crystal  symmetry  case  method  remark  result
W2CSi  P6_3/mmc, No. 194  -  DFT-PBE  -  unit-cell edge length a 3.130 Å; length of lattice vector c 12.26 Å
HgP4 (010)  P2_1/c, No. 14  d_slab = 13.0 Å  DFT-PBEsol  -  calculated bandgap 0.44 eV
AuCu3-type YIn3  Pm-3m  (111) surface, 5.4 Å film  DFT-PBE  -  E_surf 0.72 J m-2
Pb4SSeTe2  C2/m  -  DFT-PBEsol  -  mean atomic volume 30.1 Å^3/atom
TiSn3Se8  P2/m, No. 10  2D sheet, 2L  PBE+D3(BJ)  -  conduction band minimum below the vacuum level 5.78 eV
rutile germanium dioxide (110)  P4_2/mnm, No. 136  d_slab = 15.6 Å  DFT-PBE  doubtful: it includes the strain energy of another functional's geometry  E_surf 0.86 J m-2
BiSbTe3  R3m  Ti substituting for Bi, 1 in 7  DFT (LDA)  doubtful: it includes the strain energy of another functional's geometry  substitution energy E_sub -0.46 eV
TaSnS4  P2/m  -  optB88-vdW  -  mean atomic volume 22.5 Å^3/atom
PtCu2  P21/m  (010) surface, 4.1 Å film  DFT-PBEsol  -  density of states within about 0.2 eV of the Fermi energy 0.709 states/eV per atom
W2Mo (001)  Fmmm, No. 69  d_slab = 13.5 Å  DFT-PBE  -  work function φ 4.77 eV
BN  F-43m  (110) surface, 7.6 Å film  vdW-DF-cx  -  ionization potential (IP) 6.71 eV
2H-WSSe  P6_3mc, No. 186  -  r²SCAN+rVV10  -  electron effective mass 0.46 m₀